Simulation summary

With transition-state theory on HSE06-D3(BJ)//r2SCAN+rVV10, we obtain for bis(ethylbenzene)molybdenum adsorbed on a full inhibitor layer of trimethoxy(propyl)silane (bound by Si(nPr)(OMe)3 + H* → SiC5H13O2* + CH4O; 2.8 per nm²) on amorphous SiO2 with 4.1 OH per nm² (1.45 nm² cell, gas at 10 Pa) (remark: not checked against measurements; one patch of a glass that a learned potential made; the slab has a lower form; with estimated vibrations) a log10 of the equilibrium site occupancy (fraction of sites) by the intact molecule at 250 °C, neglecting reactions of -8.4.
With transition-state theory on r2SCAN+rVV10, we obtain for (cyclopentadienyl)tris(dimethylamido)hafnium adsorbed on a full inhibitor layer of butanal (bound by butanal → C4H7O* + ½ H2; 4.0 per nm²), less one molecule per cell, on W(110) (clean surface) (1.48 nm² supercell, gas pressure 10 Pa) (remark: not checked against measurements; with estimated vibrations) a log10 of the equilibrium site occupancy (fraction of sites) by the intact molecule at 250 °C, neglecting reactions of -6.0.
Calculations on RuO4 adsorbed on a full inhibitor layer of ethanethiol (bound by EtSH → C2H5S* + ½ H2; 5.0 per nm²) on bare TiN(100) surface (1.78 nm² supercell, gas pressure 10 Pa) with transition-state theory on r2SCAN+rVV10 (remark: not checked against measurements; the adsorbed precursor is ionized, so this holds only at about one per cell; with estimated vibrations) yield a log10 of the equilibrium site occupancy (fraction of sites) by the intact molecule at 250 °C, neglecting reactions of -5.3.
Calculations on tetrakis(dimethylamido)hafnium adsorbed on a full inhibitor layer of butylphosphonic acid (bound by BuPO3H2 + OH* → PC4H10O3* + H2O; 5.4 per nm²), less one molecule per cell, on amorphous Al2O3 surface with an OH density of 7.2 nm⁻² (1.11 nm² supercell, gas pressure 10 Pa) with transition-state theory on r2SCAN+rVV10 (remark: not checked against measurements; one patch of a glass that a learned potential made; the reference layer relaxed to a lower form; the slab has a lower form; with estimated vibrations) yield a log10 of the equilibrium site occupancy (fraction of sites) by the intact molecule at 250 °C, neglecting reactions of -7.3.
Calculations on (1,3-cyclohexadiene)(p-cymene)ruthenium adsorbed on a full inhibitor layer of acetic acid (bound by AcOH + NH2* → C2H3O2* + NH3; 4.3 per nm²), less one molecule per cell, on amorphous Si3N4 film surface with NH2 and NH site densities of 4.3 and 4.3 nm⁻², respectively (1.16 nm² supercell, gas pressure 10 Pa) with transition-state theory on optB88-vdW//r2SCAN+rVV10 (remark: not checked against measurements; one patch of a glass that a learned potential made; the slab has a lower form; with estimated vibrations) yield a log10 of the equilibrium site occupancy (fraction of sites) by the intact molecule at 250 °C, neglecting reactions of -3.1.
Calculations on TiCl4 adsorbed on a full inhibitor layer of (dimethylamino)trimethylsilane (bound by SiMe3(NMe2) → SiC5H14N* + ½ H2; 1.9 per nm²), less one molecule per cell, on Ru(0001) (clean surface) (1.57 nm² supercell, gas pressure 10 Pa) with transition-state theory on optB88-vdW//r2SCAN+rVV10 (remark: not checked against measurements; with estimated vibrations) yield a log10 of the equilibrium site occupancy (fraction of sites) by the intact molecule at 250 °C, neglecting reactions of 0.0.
With transition-state theory on r2SCAN+rVV10, we obtain for tetrakis(tert-butoxo)hafnium adsorbed on bare C54 TiSi2(001) surface (1.57 nm² supercell, gas pressure 10 Pa) (remark: not checked against measurements; the slab has a lower form) a log10 of the equilibrium site occupancy (fraction of sites) by the intact molecule at 250 °C, neglecting reactions of 0.0.
Calculations on MoO2Cl2 adsorbed on a full inhibitor layer of butanal (bound by butanal → C4H7O* + ½ H2; 5.9 per nm²), less one molecule per cell, on Mo(110) (clean surface) (1.54 nm² supercell, gas pressure 10 Pa) with transition-state theory on optB88-vdW//r2SCAN+rVV10 (remark: not checked against measurements; the adsorbed precursor is ionized, so this holds only at about one per cell; with estimated vibrations) yield a log10 of the equilibrium site occupancy (fraction of sites) by the intact molecule at 400 °C, neglecting reactions of -7.0.